Simulation summary

| crystal | case | functional | remark | Gibbs energy of the product complex relative to the separated reactants (25 °C) [kJ/mol] |
|---|---|---|---|---|
| the aqueous cleavage of the Si-N bond of Si(NHSiH3)2(OH)-NHSiH3 (a cluster model of silicon nitride) by HF2⁻ | 3 further explicit waters, etchant at 1 mol/L, associative path | LC-ωPBE-D3(BJ)/SMD//B3LYP-D4 | this method missed its lab check | -25.5 |
| the aqueous cleavage of the Al-N bond of Al(OH)2(H2O)-NHAl(OH)2(H2O) (a cluster model of AlN) by H2O2 (keeping its O-O bond) | 3 further explicit waters, etchant at 1 mol/L, a path on which the metal first binds the new group | ωB97M-V/C-PCM//B3LYP-D4 | this method missed its lab check; includes the metal's uptake of water; the metal may hold too few waters; forms with a further bridge, which can be much lower, were left out | -25.3 |
| attack by H<sub>2</sub>O<sub>2</sub>, with retention of its O–O bond, that ruptures the Si–O bond of a Si(OH)<sub>2</sub>F-OSi(OH)<sub>3</sub> cluster representing SiO<sub>2</sub> in aqueous medium | extra explicit waters: 3, etchant: 1 M, mechanism: associative | PBE0-D3(BJ)/SMD//B3LYP-D4 | this method missed its lab check | 39.7 |
| Si-N cleavage reaction in silicon nitride wet etching by aqueous H<sub>2</sub>PO<sub>4</sub>⁻ (model cluster Si(NH<sub>2</sub>)<sub>3</sub>-NHSiH<sub>3</sub>) | extra explicit waters: 3, etchant: 1 M, mechanism: associative | LC-ωPBE-D3(BJ)/SMD//B3LYP-D4 | this method missed its lab check | -25.9 |
| Ge-Ge scission by HF<sub>2</sub>⁻(aq) (Ge model cluster: GeH(OH)<sub>2</sub>-GeH<sub>3</sub>) | extra explicit waters: 3, etchant: 1 M, mechanism: associative | ωB97M-V/C-PCM//B3LYP-D4 | this method missed its lab check | -21.0 |
| In-O bond-breaking reaction in wet etching of In silicate by aqueous HF (cluster model In(OH)<sub>2</sub>(H<sub>2</sub>O)-OSi(OH)<sub>3</sub>) | pathway with the entering group first bound to the metal, at 1 M etchant with 3 more explicit waters | PBE0-D3(BJ)/SMD//B3LYP-D4 | this method missed its lab check; includes the metal's uptake of water; the metal may hold too few waters; forms with a further bridge, which can be much lower, were left out | -34.9 |
| aqueous cleavage of the Si-H bond of Si(SiH3)(NH2)(OH)-H (a cluster model of silicon with nitrogen) by HF2⁻ | extra explicit waters: 3, etchant: 1 M, mechanism: associative | LC-ωPBE-D3(BJ)/SMD//B3LYP-D4 | this method missed its lab check | -95.9 |
| aqueous cleavage of the Hf-O bond of Hf(OH)3-OTi(OH)3 (a cluster model of doped or mixed HfO2) by F⁻ | pathway with the entering group first bound to the metal, at 1 M etchant with 3 more explicit waters | r²SCAN-D4/SMD//B3LYP-D4 | this method missed its lab check; includes the metal's uptake of water; the metal may hold too few waters; forms with a further bridge, which can be much lower, were left out | -44.2 |
| aqueous-phase reaction of OH⁻ with Si(SiH<sub>3</sub>)F<sub>2</sub>-SiH<sub>3</sub> (Si cluster model) that breaks the Si-Si bond | extra explicit waters: 3, etchant: 1 M, mechanism: associative | ωB97M-V/SMD//B3LYP-D4 | this method missed its lab check | -175.0 |
| the aqueous oxidation of the Si-H bond of Si(SiH3)2(OH)-H (a cluster model of silicon) by peracetic acid | 3 further explicit waters, etchant at 1 mol/L, multistep oxidation | LC-ωPBE-D3(BJ)/SMD//B3LYP-D4 | this method missed its lab check | -425.7 |
| the aqueous cleavage of the Si-Si bond of Si(SiH3)2(OH)-SiH3 (a cluster model of silicon) by HF | 4 further explicit waters, etchant at 1 mol/L, associative path | LC-ωPBE-D3(BJ)/SMD//B3LYP-D4 | this method missed its lab check | -68.0 |
| Si–Si backbond rupture by F⁻ in an aqueous medium at a Si(100) site modeled as Si(OH)<sub>2</sub>-Si on an edge of a Si10 cage with H termination | extra explicit waters: 3, etchant: 1 M, mechanism: associative | ωB97M-V/C-PCM//B3LYP-D4 | this method missed its lab check | -63.6 |
| HCl attack on a MoO<sub>2</sub>(OH)-OMoO<sub>2</sub>OH cluster representing MoO<sub>3</sub> with Mo–O bond rupture in aqueous medium | extra explicit H2O: 3, etchant: 1 mol/L, preassociated, pathway: metal binds incoming ligand first | LC-ωPBE-D3(BJ)/SMD//B3LYP-D4 | this method missed its lab check; includes the metal's uptake of water; the metal may hold too few waters; forms with a further bridge, which can be much lower, were left out | 12.5 |
| aqueous cleavage of the Si-O bond of SiF3-OSi(CH3)3 (a cluster model of a silylated oxide or low-k film) by HF | extra explicit waters: 3, etchant: 1 M, mechanism: associative | ωB97M-V/C-PCM//B3LYP-D4 | this method missed its lab check | 29.9 |
| NH<sub>3</sub>-promoted Si–N hydrolysis of the silicon nitride model cluster Si(NHSiH<sub>3</sub>)<sub>2</sub>F-NHSiH<sub>3</sub> in water | extra explicit waters: 3, etchant: 1 M, mechanism: associative | LC-ωPBE-D3(BJ)/SMD//B3LYP-D4 | this method missed its lab check | -5.2 |
| the aqueous oxidation of the In-P bond of In(OH)2(H2O)-PH2 (a cluster model of InP) by H2O2 with H3O⁺ | 3 further explicit waters, etchant at 1 mol/L, its parts already together, multistep oxidation | ωB97M-V/SMD//B3LYP-D4 | this method missed its lab check; includes the metal's uptake of water; the metal may hold too few waters | -367.2 |
| F⁻-induced Si–Si bond scission in the silicon model cluster Si(SiH<sub>3</sub>)(OH)<sub>2</sub>–SiH<sub>3</sub> in water | extra explicit waters: 3, etchant: 1 M, mechanism: associative | ωB97M-V/SMD//B3LYP-D4 | this method missed its lab check | -89.3 |
| aqueous-phase Ge–Si bond scission by HF<sub>2</sub>⁻ in the Ge(OSiH<sub>3</sub>)<sub>3</sub>-SiH<sub>3</sub> model cluster for SiGe under native oxide | extra explicit waters: 3, etchant: 1 M, mechanism: associative | ωB97M-V/C-PCM//B3LYP-D4 | this method missed its lab check | -25.4 |
| the aqueous cleavage of the Si-Ge bond of SiH2(OH)-Ge(GeH3)3 (a cluster model of SiGe) by OH⁻ | 3 further explicit waters, etchant at 1 mol/L, associative path | ωB97M-V/SMD//B3LYP-D4 | this method missed its lab check | -80.8 |
| Ge(OH)<sub>3</sub>–OGe(OH)<sub>3</sub> + H<sub>3</sub>O⁺(aq) (Ge–O acid hydrolysis, GeO<sub>2</sub> cluster model) | extra explicit waters: 3, etchant: 1 M, mechanism: associative | r²SCAN-D4/SMD//B3LYP-D4 | this method missed its lab check; probably too high, as the hydronium must stay beside the bond | 25.7 |
| cleavage by F⁻ in water of the Si–N bond of a corner Si(OH)-NH unit in the silicon nitride cage cluster Si<sub>4</sub>(NH)<sub>6</sub> with its remaining corners capped by H | extra explicit waters: 3, etchant: 1 M, mechanism: associative | ωB97M-V/C-PCM//B3LYP-D4 | this method missed its lab check | -57.1 |
| reaction of the HF<sub>2</sub>⁻ anion with Si(GeH<sub>3</sub>)<sub>2</sub>(OH)–GeH<sub>3</sub> (model compound for SiGe) that cleaves the Si–Ge linkage in water | extra explicit waters: 3, etchant: 1 M, mechanism: associative | ωB97M-V/SMD//B3LYP-D4 | this method missed its lab check | -71.1 |
| W–O bond cleavage in WO<sub>2</sub>(OH)-OWO<sub>2</sub>OH (a cluster model of WO<sub>3</sub>) by Cl⁻ in aqueous solution | pathway with the entering group first bound to the metal, at 1 M etchant with 3 more explicit waters | r²SCAN-D4/SMD//B3LYP-D4 | this method missed its lab check; includes the metal's uptake of water; the metal may hold too few waters; forms with a further bridge, which can be much lower, were left out | -11.4 |
| the aqueous cleavage of the Ge-O bond of Ge(OH)2F-OSiH3 (a cluster model of SiGe's oxide) by H2O2 (keeping its O-O bond) | 3 further explicit waters, etchant at 1 mol/L, associative path | ωB97M-V/C-PCM//B3LYP-D4 | this method missed its lab check | 34.6 |